Computed values

r²SCAN+rVV10 run on otherwise H-terminated Si(110), reaction GeCl3* + H* → GeCl2* + HCl(g) (elimination from an adsorbed fragment; the group's Cl leaves with the other site's H, and its Ge atom bonds to that site) at two bonded surface atoms (Ge-GeCl3 and Ge-H), 1.25 nm² cell (remark: the saddle may be that of another motion) finished: Cl-H distance at the transition state (a bond that the reaction forms) = 1.32 Å, Ge-Ge distance at the transition state (a bond that the reaction forms) = 3.51 Å, Ge-Cl distance at the transition state (a bond that the reaction breaks) = 4.43 Å, Ge-H distance at the transition state (a bond that the reaction breaks) = 2.32 Å